{"compound": "alpha-GeTe", "space_group": "R3m", "method": "DFT-LDA", "theoretical Eg^dir [eV]": 0.432}
{"compound": "CdZnO2", "space_group": "R3m", "system": "-1% biaxial strain in the (0001) plane", "method": "GGA-PBEsol", "average volume per atom [Å³/atom]": 13.6}
{"compound": "cadmium tin nitride", "space_group": "P-4m2", "method": "GGA-PBE", "remark": "doubtful", "elastic modulus C44 [GPa]": 66.03, "Poisson's ratio (Voigt–Reuss–Hill average)": 0.324, "longitudinal acoustic velocity (polycrystalline average) [km s⁻¹]": 5.173, "aggregate shear-wave velocity VS [km s⁻¹]": 2.642, "Debye temperature from elastic wave velocities [K]": 349.1}
{"compound": "InGa2AlO6", "space_group": "Cm", "system": "pressurized to 12 GPa", "method": "GGA-PBE", "lattice parameter along the a axis [angstrom]": 10.97, "unit-cell parameter b [angstrom]": 3.011, "lattice parameter c [angstrom]": 6.459, "crystal density [g/cm³]": 6.101, "⟨dNN⟩ [angstrom]": 1.896, "shortest O–neighbor distance in the first coordination shell [angstrom]": 1.801}